Computed values

amorphous Si3N4 with 4.3 NH2 and 4.3 NH per nm², reaction [C11H19O2]* + Mo(CO)6 → [C11H19O2]Mo(CO)5* + CO at a full inhibitor layer of 2,2,6,6-tetramethyl-3,5-heptanedione (enol) (bound by Hthd + NH2* → C11H19O2* + NH3; 1.7 per nm²), 1.16 nm² cell, gas at 10 Pa | transition-state theory on rev-vdW-DF2//r2SCAN+rVV10 (remark: not checked against measurements; its edge-sharing tetrahedra may be unusually reactive; one patch of a glass that a learned potential made; the slab has a lower form; with estimated vibrations) | k_B T² d ln k/dT for the reaction from the adsorbed state at 250 °C: 1.99 eV | log10(k/s⁻¹) from the adsorbed state at 250 °C: -7.0 | decadic logarithm of the reverse reaction rate constant, k in s⁻¹, at 250 °C: 8.8 | log10 of the probability of reaction per gas-surface collision at 250 °C: -21.1